According to r2SCAN with spin–orbit coupling + Boltzmann transport with a constant relaxation time, La2Ir7 (R-3m) (r2SCAN structure) (remark: the same calculation in r2SCAN missed its lab check on Hall coefficients for a constant mean free path) has an ordinary low-field Hall coefficient R_H for B ∥ a at 295 K (negative for electrons) of 5.30 ×10⁻¹⁰ m³/C, a weak-field ordinary Hall constant at 295 K for a c-axis field (positive if hole-like) of 0.558 ×10⁻¹⁰ m³/C and a direction-averaged initial slope dρ_H/dB of the ordinary Hall resistivity at 295 K (negative if electron-like) of 3.72 ×10⁻¹⁰ m³/C.
According to r2SCAN with spin–orbit coupling + Boltzmann transport with a constant mean free path, tetragonal Ba5Pb3 (#140) (r2SCAN structure) (remark: the same calculation in r2SCAN missed its lab check; the structure isn't fully relaxed; so anisotropic that a polycrystal's value can lie far from the mean) has an ordinary low-field Hall coefficient R_H for B ∥ a at 295 K (negative for electrons) of -76.3 ×10⁻¹⁰ m³/C, a weak-field ordinary Hall constant at 295 K for a c-axis field (positive if hole-like) of 72.6 ×10⁻¹⁰ m³/C and a direction-averaged initial slope dρ_H/dB of the ordinary Hall resistivity at 295 K (negative if electron-like) of -26.7 ×10⁻¹⁰ m³/C.
According to PBEsol + Boltzmann transport with a constant mean free path, Li3Tl (Fm-3m) (r2SCAN structure) (remark: the same calculation in r2SCAN missed its lab check) has an ordinary Hall coefficient for ω_cτ ≪ 1 at 295 K (R_H < 0 for electrons) of 0.623 ×10⁻¹⁰ m³/C.
At the PBEsol + Boltzmann transport with a constant relaxation time level, orthorhombic lanthanum nickel dicarbide (LaNiC2) (#38) (r2SCAN structure, axes a < b < c) (remark: the same calculation in r2SCAN missed its lab check on Hall coefficients for a constant mean free path; a component's sign depends on the scattering that is assumed; so anisotropic that a polycrystal's value can lie far from the mean) shows an ordinary low-field Hall coefficient R_H for B ∥ a at 295 K (negative for electrons) of 4.85 ×10⁻¹⁰ m³/C, a normal Hall coefficient at 295 K (low field along b, negative for n-type conduction) of 0.193 ×10⁻¹⁰ m³/C, a weak-field ordinary Hall constant at 295 K for a c-axis field (positive if hole-like) of -0.665 ×10⁻¹⁰ m³/C and a direction-averaged initial slope dρ_H/dB of the ordinary Hall resistivity at 295 K (negative if electron-like) of 1.46 ×10⁻¹⁰ m³/C.
According to r2SCAN + Boltzmann transport with a constant relaxation time, monoclinic Pd5Pb3 (#15) (r2SCAN structure, axes c < b < a) (remark: this method missed its lab check on Hall coefficients for a constant mean free path) has a direction-averaged initial slope dρ_H/dB of the ordinary Hall resistivity at 295 K (negative if electron-like) of -0.992 ×10⁻¹⁰ m³/C.
At the r2SCAN + Boltzmann transport with a constant mean free path level, cubic Ca3Ni4Ga4 (#217) (r2SCAN structure) (remark: this method missed its lab check; the bands' parts of the mean Hall coefficient nearly cancel, so unequal scattering could change even its sign) shows an ordinary Hall coefficient for ω_cτ ≪ 1 at 295 K (R_H < 0 for electrons) of -3.64 ×10⁻¹⁰ m³/C.
At the LAK + Boltzmann transport with a constant relaxation time level, hexagonal YRh2Si (#194) (r2SCAN structure) (remark: the same calculation in r2SCAN missed its lab check on Hall coefficients for a constant mean free path; a component's sign depends on the scattering that is assumed; so anisotropic that a polycrystal's value can lie far from the mean) shows an ordinary low-field Hall coefficient R_H for B ∥ a at 295 K (negative for electrons) of 6.28 ×10⁻¹⁰ m³/C, a weak-field ordinary Hall constant at 295 K for a c-axis field (positive if hole-like) of 11.8 ×10⁻¹⁰ m³/C and a direction-averaged initial slope dρ_H/dB of the ordinary Hall resistivity at 295 K (negative if electron-like) of 8.11 ×10⁻¹⁰ m³/C.
At the r2SCAN with spin–orbit coupling + Boltzmann transport with a constant relaxation time level, orthorhombic LuNi (#62) (r2SCAN structure, axes b < c < a) (remark: the same calculation in r2SCAN missed its lab check on Hall coefficients for a constant mean free path; a component's sign depends on the scattering that is assumed; so anisotropic that a polycrystal's value can lie far from the mean) shows an ordinary low-field Hall coefficient R_H for B ∥ a at 295 K (negative for electrons) of 0.941 ×10⁻¹⁰ m³/C, a normal Hall coefficient at 295 K (low field along b, negative for n-type conduction) of -0.837 ×10⁻¹⁰ m³/C, a weak-field ordinary Hall constant at 295 K for a c-axis field (positive if hole-like) of 2.43 ×10⁻¹⁰ m³/C and a direction-averaged initial slope dρ_H/dB of the ordinary Hall resistivity at 295 K (negative if electron-like) of 0.844 ×10⁻¹⁰ m³/C.
At the LAK + Boltzmann transport with a constant mean free path level, LaRh3 (P63/mmc) (r2SCAN structure) (remark: the same calculation in r2SCAN missed its lab check) shows an ordinary low-field Hall coefficient R_H for B ∥ a at 295 K (negative for electrons) of -2.34 ×10⁻¹⁰ m³/C, a weak-field ordinary Hall constant at 295 K for a c-axis field (positive if hole-like) of 2.65 ×10⁻¹⁰ m³/C and a direction-averaged initial slope dρ_H/dB of the ordinary Hall resistivity at 295 K (negative if electron-like) of -0.676 ×10⁻¹⁰ m³/C.
At the LAK + Boltzmann transport with a constant relaxation time level, rutile TaO2 (P42/mnm) (r2SCAN structure) (remark: the same calculation in r2SCAN missed its lab check on Hall coefficients for a constant mean free path; the lattice has imaginary phonons at 295 K in one or more functionals; so anisotropic that a polycrystal's value can lie far from the mean) shows an ordinary low-field Hall coefficient R_H for B ∥ a at 295 K (negative for electrons) of -1.75 ×10⁻¹⁰ m³/C, a weak-field ordinary Hall constant at 295 K for a c-axis field (positive if hole-like) of -5.39 ×10⁻¹⁰ m³/C and a direction-averaged initial slope dρ_H/dB of the ordinary Hall resistivity at 295 K (negative if electron-like) of -2.96 ×10⁻¹⁰ m³/C.
At the PBEsol + Boltzmann transport with a constant mean free path level, hexagonal Ba3CrN3 (#176) (r2SCAN structure) (remark: the same calculation in r2SCAN missed its lab check; the structure isn't fully relaxed; a component's sign depends on the scattering that is assumed; so anisotropic that a polycrystal's value can lie far from the mean; numerically unsure, as it hardly conducts in one direction) shows an ordinary low-field Hall coefficient R_H for B ∥ a at 295 K (negative for electrons) of -4.97 ×10⁻¹⁰ m³/C, a weak-field ordinary Hall constant at 295 K for a c-axis field (positive if hole-like) of 495 ×10⁻¹⁰ m³/C and a direction-averaged initial slope dρ_H/dB of the ordinary Hall resistivity at 295 K (negative if electron-like) of 162 ×10⁻¹⁰ m³/C.
At the r2SCAN with spin–orbit coupling + Boltzmann transport with a constant relaxation time level, hexagonal NiPdSi (#189) (r2SCAN structure) (remark: the same calculation in r2SCAN missed its lab check on Hall coefficients for a constant mean free path; the mean Hall coefficient's sign depends on the scattering that is assumed) shows an ordinary low-field Hall coefficient R_H for B ∥ a at 295 K (negative for electrons) of 3.36 ×10⁻¹⁰ m³/C, a weak-field ordinary Hall constant at 295 K for a c-axis field (positive if hole-like) of -10.2 ×10⁻¹⁰ m³/C and a direction-averaged initial slope dρ_H/dB of the ordinary Hall resistivity at 295 K (negative if electron-like) of -1.15 ×10⁻¹⁰ m³/C.
At the r2SCAN + Boltzmann transport with electron-phonon scattering level, L12 TiIr3 (remark: this method missed its lab check on Hall coefficients for a constant mean free path) shows an ordinary Hall coefficient for ω_cτ ≪ 1 at 295 K (R_H < 0 for electrons) of 3.21 ×10⁻¹⁰ m³/C and a phonon-limited Hall mobility μ_H at 295 K of 25 cm2/V·s.
At the LAK + Boltzmann transport with a constant relaxation time level, orthorhombic HfVP (#62) (r2SCAN structure, axes b < a < c) (remark: the same calculation in r2SCAN missed its lab check on Hall coefficients for a constant mean free path; a component's sign depends on the scattering that is assumed) shows an ordinary low-field Hall coefficient R_H for B ∥ a at 295 K (negative for electrons) of 1.04 ×10⁻¹⁰ m³/C, a normal Hall coefficient at 295 K (low field along b, negative for n-type conduction) of -3.88 ×10⁻¹⁰ m³/C, a weak-field ordinary Hall constant at 295 K for a c-axis field (positive if hole-like) of -6.07 ×10⁻¹⁰ m³/C and a direction-averaged initial slope dρ_H/dB of the ordinary Hall resistivity at 295 K (negative if electron-like) of -2.97 ×10⁻¹⁰ m³/C.
At the r2SCAN + Boltzmann transport with a constant relaxation time level, CeMg2Si2-type BaPd2As2 (r2SCAN structure) (remark: this method missed its lab check on Hall coefficients for a constant mean free path) shows an ordinary low-field Hall coefficient R_H for B ∥ a at 295 K (negative for electrons) of 2.51 ×10⁻¹⁰ m³/C, a weak-field ordinary Hall constant at 295 K for a c-axis field (positive if hole-like) of -0.659 ×10⁻¹⁰ m³/C and a direction-averaged initial slope dρ_H/dB of the ordinary Hall resistivity at 295 K (negative if electron-like) of 1.45 ×10⁻¹⁰ m³/C.
According to PBEsol + Boltzmann transport with a constant relaxation time, tetragonal Mg2Ga5 (#139) (r2SCAN structure) (remark: the same calculation in r2SCAN missed its lab check on Hall coefficients for a constant mean free path; a component's sign depends on the scattering that is assumed) has an ordinary low-field Hall coefficient R_H for B ∥ a at 295 K (negative for electrons) of 4.58 ×10⁻¹⁰ m³/C, a weak-field ordinary Hall constant at 295 K for a c-axis field (positive if hole-like) of 1.28 ×10⁻¹⁰ m³/C and a direction-averaged initial slope dρ_H/dB of the ordinary Hall resistivity at 295 K (negative if electron-like) of 3.48 ×10⁻¹⁰ m³/C.
According to PBEsol + Boltzmann transport with a constant relaxation time, hexagonal TiPdGe (#189) (r2SCAN structure) (remark: the same calculation in r2SCAN missed its lab check on Hall coefficients for a constant mean free path; the mean Hall coefficient's sign depends on the scattering that is assumed) has an ordinary low-field Hall coefficient R_H for B ∥ a at 295 K (negative for electrons) of 12.5 ×10⁻¹⁰ m³/C, a weak-field ordinary Hall constant at 295 K for a c-axis field (positive if hole-like) of 17.3 ×10⁻¹⁰ m³/C and a direction-averaged initial slope dρ_H/dB of the ordinary Hall resistivity at 295 K (negative if electron-like) of 14.1 ×10⁻¹⁰ m³/C.
According to LAK + Boltzmann transport with a constant relaxation time, tetragonal Hf2Pd (#139) (r2SCAN structure) (remark: the same calculation in r2SCAN missed its lab check on Hall coefficients for a constant mean free path) has an ordinary low-field Hall coefficient R_H for B ∥ a at 295 K (negative for electrons) of 2.44 ×10⁻¹⁰ m³/C, a weak-field ordinary Hall constant at 295 K for a c-axis field (positive if hole-like) of -1.76 ×10⁻¹⁰ m³/C and a direction-averaged initial slope dρ_H/dB of the ordinary Hall resistivity at 295 K (negative if electron-like) of 1.04 ×10⁻¹⁰ m³/C.
According to r2SCAN + Boltzmann transport with a constant mean free path, CsCl-type RuSi (Pm-3m) (r2SCAN structure) (remark: this method missed its lab check; the mean Hall coefficient's sign depends on the scattering that is assumed) has an ordinary Hall coefficient for ω_cτ ≪ 1 at 295 K (R_H < 0 for electrons) of -2.70 ×10⁻¹⁰ m³/C.
According to PBEsol + Boltzmann transport with electron-phonon scattering, hexagonal CaHg2 (#191) (remark: the same calculation in r2SCAN missed its lab check on Hall coefficients for a constant mean free path) has an ordinary low-field Hall coefficient R_H for B ∥ a at 295 K (negative for electrons) of 0.874 ×10⁻¹⁰ m³/C, a weak-field ordinary Hall constant at 295 K for a c-axis field (positive if hole-like) of 6.61 ×10⁻¹⁰ m³/C, a direction-averaged initial slope dρ_H/dB of the ordinary Hall resistivity at 295 K (negative if electron-like) of 2.79 ×10⁻¹⁰ m³/C and a 295 K Hall mobility calculated from directional means (phonon scattering only) of 11 cm2/V·s.
At the r2SCAN + Boltzmann transport with a constant relaxation time level, orthorhombic LuAl (#57) (r2SCAN structure, axes c < a < b) (remark: this method missed its lab check on Hall coefficients for a constant mean free path; the mean Hall coefficient's sign depends on the scattering that is assumed) shows an ordinary low-field Hall coefficient R_H for B ∥ a at 295 K (negative for electrons) of 2.54 ×10⁻¹⁰ m³/C, a normal Hall coefficient at 295 K (low field along b, negative for n-type conduction) of -1.19 ×10⁻¹⁰ m³/C, a weak-field ordinary Hall constant at 295 K for a c-axis field (positive if hole-like) of 0.506 ×10⁻¹⁰ m³/C and a direction-averaged initial slope dρ_H/dB of the ordinary Hall resistivity at 295 K (negative if electron-like) of 0.619 ×10⁻¹⁰ m³/C.
According to PBEsol + Boltzmann transport with a constant relaxation time, monoclinic BaAs3 (#12) (r2SCAN structure, axes c < b < a) (remark: the same calculation in r2SCAN missed its lab check on Hall coefficients for a constant mean free path; without dispersion, so weakly bound layers or chains may lie too far apart; it has a gap, or nearly one, in some functional, so may be no metal; so anisotropic that a polycrystal's value can lie far from the mean) has a direction-averaged initial slope dρ_H/dB of the ordinary Hall resistivity at 295 K (negative if electron-like) of -3.98 ×10⁻¹⁰ m³/C.
At the r2SCAN + Boltzmann transport with a constant relaxation time level, fluorite-type niobium dihydride (r2SCAN structure) (remark: this method missed its lab check on Hall coefficients for a constant mean free path) shows an ordinary Hall coefficient for ω_cτ ≪ 1 at 295 K (R_H < 0 for electrons) of -1.69 ×10⁻¹⁰ m³/C.
At the r2SCAN + Boltzmann transport with electron-phonon scattering level, Nb3Ir (Pm-3n) (remark: this method missed its lab check on Hall coefficients for a constant mean free path) shows an ordinary Hall coefficient for ω_cτ ≪ 1 at 295 K (R_H < 0 for electrons) of 1.20 ×10⁻¹⁰ m³/C and a phonon-limited Hall mobility μ_H at 295 K of 4.1 cm2/V·s.
According to r2SCAN with spin–orbit coupling + Boltzmann transport with a constant relaxation time, orthorhombic CaAuCd (#62) (r2SCAN structure, axes b < a < c) (remark: the same calculation in r2SCAN missed its lab check on Hall coefficients for a constant mean free path; a component's sign depends on the scattering that is assumed) has an ordinary low-field Hall coefficient R_H for B ∥ a at 295 K (negative for electrons) of 4.69 ×10⁻¹⁰ m³/C, a normal Hall coefficient at 295 K (low field along b, negative for n-type conduction) of -2.91 ×10⁻¹⁰ m³/C, a weak-field ordinary Hall constant at 295 K for a c-axis field (positive if hole-like) of 1.70 ×10⁻¹⁰ m³/C and a direction-averaged initial slope dρ_H/dB of the ordinary Hall resistivity at 295 K (negative if electron-like) of 1.16 ×10⁻¹⁰ m³/C.
At the r2SCAN + Boltzmann transport with a constant relaxation time level, monoclinic Ni3Bi2Se2 (#12) (r2SCAN structure, axes c < b < a) (remark: this method missed its lab check on Hall coefficients for a constant mean free path) shows a direction-averaged initial slope dρ_H/dB of the ordinary Hall resistivity at 295 K (negative if electron-like) of 3.62 ×10⁻¹⁰ m³/C.
At the PBEsol + Boltzmann transport with a constant mean free path level, L21 Cu2ZrAl (r2SCAN structure) (remark: the same calculation in r2SCAN missed its lab check) shows an ordinary Hall coefficient for ω_cτ ≪ 1 at 295 K (R_H < 0 for electrons) of -2.03 ×10⁻¹⁰ m³/C.
At the PBEsol + Boltzmann transport with a constant relaxation time level, Ta5Sb4 (I4/m) (r2SCAN structure) (remark: the same calculation in r2SCAN missed its lab check on Hall coefficients for a constant mean free path; a component's sign depends on the scattering that is assumed) shows an ordinary low-field Hall coefficient R_H for B ∥ a at 295 K (negative for electrons) of -2.02 ×10⁻¹⁰ m³/C, a weak-field ordinary Hall constant at 295 K for a c-axis field (positive if hole-like) of -12.2 ×10⁻¹⁰ m³/C and a direction-averaged initial slope dρ_H/dB of the ordinary Hall resistivity at 295 K (negative if electron-like) of -5.40 ×10⁻¹⁰ m³/C.
According to r2SCAN with spin–orbit coupling + Boltzmann transport with a constant mean free path, hexagonal Ba5Al5Sn (#187) (r2SCAN structure) (remark: the same calculation in r2SCAN missed its lab check) has an ordinary low-field Hall coefficient R_H for B ∥ a at 295 K (negative for electrons) of 11.4 ×10⁻¹⁰ m³/C, a weak-field ordinary Hall constant at 295 K for a c-axis field (positive if hole-like) of -5.11 ×10⁻¹⁰ m³/C and a direction-averaged initial slope dρ_H/dB of the ordinary Hall resistivity at 295 K (negative if electron-like) of 5.89 ×10⁻¹⁰ m³/C.
At the r2SCAN with spin–orbit coupling + Boltzmann transport with a constant relaxation time level, Pb (Fm-3m) (r2SCAN structure) (remark: the same calculation in r2SCAN missed its lab check on Hall coefficients for a constant mean free path; the mean Hall coefficient's sign depends on the scattering that is assumed) shows an ordinary Hall coefficient for ω_cτ ≪ 1 at 295 K (R_H < 0 for electrons) of -0.175 ×10⁻¹⁰ m³/C.
According to HSE06 + Boltzmann transport with a constant mean free path, ε-TiH2 (I4/mmm) (r2SCAN structure) (remark: the same calculation in r2SCAN missed its lab check) has an ordinary low-field Hall coefficient R_H for B ∥ a at 295 K (negative for electrons) of -1.03 ×10⁻¹⁰ m³/C, a weak-field ordinary Hall constant at 295 K for a c-axis field (positive if hole-like) of -7.56 ×10⁻¹⁰ m³/C and a direction-averaged initial slope dρ_H/dB of the ordinary Hall resistivity at 295 K (negative if electron-like) of -3.21 ×10⁻¹⁰ m³/C.
According to r2SCAN with spin–orbit coupling + Boltzmann transport with a constant relaxation time, monoclinic RhZn13 (#12) (r2SCAN structure, axes c < b < a) (remark: the same calculation in r2SCAN missed its lab check on Hall coefficients for a constant mean free path; a component's sign depends on the scattering that is assumed) has a direction-averaged initial slope dρ_H/dB of the ordinary Hall resistivity at 295 K (negative if electron-like) of 1.74 ×10⁻¹⁰ m³/C.